cesium sodium titanium oxide CsNa$_{3}$TiO$_{4}$ (P$\bar{1}$, no. 2) by r2SCAN meta-GGA -> calculated electronic band gap 4.22 eV
magnesium copper phosphide MgCuP (Pnma, no. 62) by r2SCAN shifted to the HSE06 gap -> calculated energy difference ΔE (absorption onset minus band gap) 1.12 eV, absorption threshold for vertical transitions at α = 10 μm⁻¹ 2.34 eV, linear absorption coefficient (direct transitions, 589 nm) 5.8 per μm, ideal PCE at 0.5 μm absorber thickness (direct transitions only) 5.1 %
C8H9CoNO6 (P-1) by r2SCAN+rVV10 -> dE_g/dP -32.9 meV/GPa, calculated band gap volume deformation potential 0.74 eV, calculated slope of the minimum direct gap vs. ln(V/V$_{0}$) 0.72 eV, log-log slope of magnetic moment versus volume -0.02, B 22.5 GPa
Br$_{2}$CdCl$_{2}$In$_{2}$ (C2/m, no. 12) by r2SCAN+rVV10 -> formation energy -1.00 eV per atom
lithium titanium vanadium oxide Li$_{3}$TiV$_{3}$O$_{8}$ (C2/m, no. 12) by r2SCAN+U shifted to the HSE06 gap -> refractive index approximately perpendicular to (001) at a wavelength of 589 nm 1.95, real part of the refractive index at 589 nm with the electric field 9° off the a axis 2.19, refractive index along the b axis at 589 nm 2.45
Nb$_{2}$ZnIn intermetallic (I4/mmm, no. 139) by r2SCAN meta-GGA -> reflectance at 450 nm 49 %, reflectance at 550 nm 48 %, reflectance at 633 nm 50 %, reflectance at 650 nm 51 %
europium iridium germanide EuIr$_{2}$Ge$_{2}$ (I4/mmm, no. 139) by r2SCAN meta-GGA -> free-carrier plasma frequency 3.80 eV, √⟨v_F²⟩ 4.75 ×10⁵ m/s, figure of merit ρ$_{0λ}$ 17.4 ×10⁻¹⁶ Ω m², minimum plasma energy ħω_p 3.20 eV, ħω_p (max) 4.79 eV, electrical resistivity times electron mean free path (ρ·λ) for transport along the best axis 11.4 ×10⁻¹⁶ Ω m²
thallium chromium tin telluride TlCrSnTe$_{4}$ (Pm, no. 6) by r2SCAN+rVV10 -> calculated electronic band gap 0.00 eV
Bi$_{2}$SbTe$_{3}$Y$_{6}$ (C2/m, no. 12) by r2SCAN+rVV10 -> elastic tensor component C$_{46}$ -10.5 GPa
Ti$_{12}$CuZn$_{3}$ intermetallic (P4/mmm, no. 123) by r2SCAN meta-GGA -> calculated density 5.41 g/cm^3
NH4CdCl3-type I$_{3}$RbSn by r2SCAN+rVV10 -> conduction-band density-of-states effective mass 1.5 m0, N$_{C}$ (300 K) 4.6e+19 per cm³, ΔE to next CB 0.00 eV, valence-band hole effective mass 0.94 m0, m*$_{DOS}$,h 1.5 m0, effective density of states for holes at T = 300 K 4.6e+19 per cm³
RbAgPu2S4 (Cmcm) by r2SCAN+rVV10 -> average net Bader charge per Rb atom 0.81 e, average net Bader charge per Ag atom 0.28 e, average net Bader charge per Pu atom 1.81 e, average net Bader charge per S atom -1.18 e
Ni$_{3}$IrGa$_{2}$ intermetallic (P2/m, no. 10) by r2SCAN meta-GGA -> nickel 3d density of states at the Fermi energy per eV per nickel atom 0.74, iridium 5d density of states at the Fermi energy per eV per iridium atom 0.96, gallium 4s density of states at the Fermi energy per eV per gallium atom 0.056, gallium 4p density of states at the Fermi energy per eV per gallium atom 0.20
MgZn2TeO6 (C2/c) by r2SCAN meta-GGA -> volume 11.4 Å³ per atom
FeMgO$_{12}$P$_{4}$ (C2/c, no. 15) by r2SCAN+U -> average net Bader charge per Mg atom 1.80 e, average net Bader charge per Fe atom 1.57 e, average net Bader charge per P atom 3.89 e, average net Bader charge per O atom -1.58 e
BaCoNa$_{2}$O$_{8}$V$_{2}$ (P$\bar{3}$, no. 147) by r2SCAN+U -> E$_{hull}$ 0.0 meV atom⁻¹, calculated density 4.21 g/cm^3
calcium iridium oxide Ca$_{2}$IrO$_{4}$ (Pbca, no. 61) by r2SCAN meta-GGA -> electron effective mass m* 10.00 m0
Sr2CaIn2Bi4 (C2/m) by r2SCAN+rVV10 -> DOS at E$_{F}$ with SOC 0.29 per eV per atom
barium indium iodide Ba$_{3}$In$_{2}$I$_{8}$ (C2/m, no. 12) by r2SCAN+rVV10 -> shortest In–I bond length 3.24 Å, shortest Ba–I bond length 3.41 Å
lithium plutonium vanadium fluoride LiPuVF$_{6}$ (P$\bar{3}$1c, no. 163) by r2SCAN+U -> Pu-site μ$_{spin}$ magnitude (incl. SOC) 4.29 μ_B, V-site μ$_{spin}$ magnitude (incl. SOC) 2.25 μ_B, net spin moment with SOC 7.86 μB per formula unit
LaY4Al2 (R-3m) by r2SCAN meta-GGA -> mean atoms-in-molecules (AIM) basin volume for La 27.5 Å3, mean atoms-in-molecules (AIM) basin volume for Y 23.9 Å3, mean atoms-in-molecules (AIM) basin volume for Al 38.0 Å3
Hf2NbMn9 (R-3m) by r2SCAN meta-GGA -> DOS at E$_{F}$ with SOC 0.73 per eV per atom, E$_{coh}$ with spin-orbit coupling 3.95 eV per atom
thallium copper fluoride Tl$_{2}$CuF$_{8}$ (C2/m, no. 12) by r2SCAN+U -> Cu-site μ$_{spin}$ magnitude (incl. SOC) 0.80 μ_B
Na4NpTa3N8 (R-3m) by r2SCAN meta-GGA -> 6d-projected electron count per Np site in the occupied bands 1.8, Np 6d-band center vs. E$_{F}$ (occupied states) -4.85 eV, 5f-projected electron count per Np site in the occupied bands 3.8, Np 5f-band center vs. E$_{F}$ (occupied states) -2.08 eV, 5d-projected electron count per Ta site in the occupied bands 2.6, Ta 5d-band center vs. E$_{F}$ (occupied states) -4.73 eV